DFT-r2SCAN gives F_i in Y4CoGa12 in Im-3m a binding energy (BE) of one additional F atom of 2.33 eV, a relaxation volume of one F interstitial of 15.8 Å3 and a change in total cell magnetisation on addition of one fluorine atom of 0.00 μB.
DFT-r2SCAN gives F_i in TaW7 in P4/mmm a binding energy (BE) of one additional F atom of -2.08 eV, a relaxation volume of one F interstitial of 11.9 Å3 and a change in total cell magnetisation on addition of one fluorine atom of 0.00 μB.
DFT-r2SCAN gives F_i in Zr2TiN2 in C2/m a binding energy (BE) of one additional F atom of 3.37 eV, a relaxation volume of one F interstitial of 4.5 Å3 and a change in total cell magnetisation on addition of one fluorine atom of 0.00 μB.
DFT-r2SCAN predicts that F_i in Nb3Ge2 in P4/mbm has a binding energy (BE) of one additional F atom of 1.59 eV, a relaxation volume of one F interstitial of 8.9 Å3 and a change in total cell magnetisation on addition of one fluorine atom of 0.00 μB.
DFT-r2SCAN gives F_i in SrLaGa4 in P6/mmm a binding energy (BE) of one additional F atom of 4.43 eV, a relaxation volume of one F interstitial of 8.0 Å3 and a change in total cell magnetisation on addition of one fluorine atom of 0.00 μB.
DFT-PBEsol predicts that interstitial F in FeB-type TiSi in Pnma has a binding energy (BE) of one additional F atom of 0.48 eV, a relaxation volume of one F interstitial of 10.1 Å3 and a change in total cell magnetisation on addition of one fluorine atom of 0.00 μB.
DFT-r2SCAN gives interstitial F in L12 HfAl3 in Pm-3m a binding energy (BE) of one additional F atom of 1.88 eV, a relaxation volume of one F interstitial of 11.9 Å3 and a change in total cell magnetisation on addition of one fluorine atom of 0.00 μB.
DFT-r2SCAN gives F_i in Fe2CoSn3 in Cmmm (remark: with a doubt in its output) a binding energy (BE) of one additional F atom of 3.56 eV.
DFT-r2SCAN predicts that F_i in scandium carbodiimide in R-3c has a binding energy (BE) of one additional F atom of 1.01 eV, a relaxation volume of one F interstitial of 3.3 Å3 and a change in total cell magnetisation on addition of one fluorine atom of 1 μB.
DFT-r2SCAN gives interstitial F in Lu2Ge2O7 in C2/m (remark: may include the filling of a band) a binding energy (BE) of one additional F atom of 0.63 eV.
DFT-r2SCAN gives interstitial F in Rh2As in Pnma (remark: with the framework broken) a binding energy (BE) of one additional F atom of -0.51 eV.
DFT-r2SCAN gives F_i in Ti2InN MAX phase (remark: with a doubt in its output) a binding energy (BE) of one additional F atom of 2.19 eV.
DFT-r2SCAN predicts that F_i in TiIrO4 in Cmmm has a binding energy (BE) of one additional F atom of -0.42 eV, a relaxation volume of one F interstitial of 2.2 Å3 and a change in total cell magnetisation on addition of one fluorine atom of 0.14 μB.
DFT-r2SCAN gives F_i in Ti2ZnN in Cmcm a binding energy (BE) of one additional F atom of 3.00 eV, a relaxation volume of one F interstitial of 7.1 Å3 and a change in total cell magnetisation on addition of one fluorine atom of 0.00 μB.
DFT-r2SCAN predicts that interstitial F in akimotoite (MgSiO3) in R-3 has a binding energy (BE) of one additional F atom of -2.29 eV, a relaxation volume of one F interstitial of 11.5 Å3 and a change in total cell magnetisation on addition of one fluorine atom of 1 μB.
DFT (LDA) gives F_i in V5SiC2 in I4/mcm a binding energy (BE) of one additional F atom of 0.67 eV, a relaxation volume of one F interstitial of 9.1 Å3 and a change in total cell magnetisation on addition of one fluorine atom of 0.00 μB.